Within GGA-PBEsol, Pb2GeSi9C12 in P3m1 is found to have a calculated band gap Eg of 1.8 eV.

Within PBE+D3(BJ), Mo2W2S5Se3 in Cm is found to have a calculated band gap Eg of 0.8 eV.

An atomically thin sheet of Sn4VTaS2Se10 was studied in r²SCAN, where its calculated band gap Eg equals 0.0 eV.

A thin (111)-oriented layer of AgAl3 (approximately 9 Å thick) was studied in GGA-PBE, where its calculated band gap Eg equals 0.0 eV.

Within HSEsol, Ti3ZrBa4O12 in Im-3m is found to have a calculated band gap Eg of 3.5 eV.

Within LDA, orthorhombic germanium monosulfide in Pnma is found to have a calculated band gap Eg of 0.7 eV. When GeS (Pnma) is measured, the band gap is 1.7 eV (approximate value).

The (110) facet of Si3C2Ge in C2221 (slab thickness = 13.7 Å) was studied in HSE06@PBE, where its calculated band gap Eg equals 1.2 eV.

Within HSEsol, a sheet of WMoS4 (remark: doubtful: the step to a band edge, which was taken from another method's bands, may not hold here) is found to have a calculated band gap Eg of 0.3 eV.